| Formula | System | Method | Remark | Result |
|---|---|---|---|---|
| GaP(110), otherwise clean | reaction PH3(g) + Cl* → PH2* + HCl(g) (exchange with a surface group; the molecule's H atom bonds to the surface group's Cl atom, and the rest of the molecule stays on the surface) at a surface Ga atom, H on an adjacent P atom, 1.25 nm² surface cell | r2SCAN+rVV10 | the saddle may be that of another motion | saddle-point distance R(H···Cl) of the bond formed in the reaction 1.30 Å; saddle-point distance R(P···H) of the bond broken in the reaction 3.03 Å; saddle-point distance R(Ga···Cl) of the bond broken in the reaction 2.79 Å |
| Si0.5Ge0.5(100)-(2×1), with one H on each dimer atom | reaction Si-H* + AlCl3 → Si-AlCl2* + HCl (ligand exchange on a hydrogen-ended surface), 1.22 nm² cell | r2SCAN+rVV10 | one random arrangement of the alloy | TS distance between the H and Cl atoms that become bonded 1.43 Å; TS distance between the Al and Si atoms that become bonded 2.48 Å; transition-state interatomic distance of the Si–H bond broken in the reaction 2.15 Å; transition-state interatomic distance of the Al–Cl bond broken in the reaction 2.38 Å; minimum possible magnitude of the imaginary frequency at the saddle point 439 cm-1 |
| AlN(10-10), otherwise clean | reaction NH3(g) + Cl* → NH2* + HCl(g) (exchange with a surface group; the molecule's H atom bonds to the surface group's Cl atom, and the rest of the molecule stays on the surface) at a surface Al atom, H on an adjacent N atom, 1.23 nm² surface cell | r2SCAN+rVV10 | - | saddle-point distance R(H···Cl) of the bond formed in the reaction 1.38 Å; saddle-point distance R(N···H) of the bond broken in the reaction 1.99 Å; saddle-point distance R(Al···Cl) of the bond broken in the reaction 2.64 Å |